Zr6CN4O (space group C2, #5) by r²SCAN → bulk modulus 239 GPa
Y3IrO (space group Cmcm, #63) by PBEsol → bulk modulus 106 GPa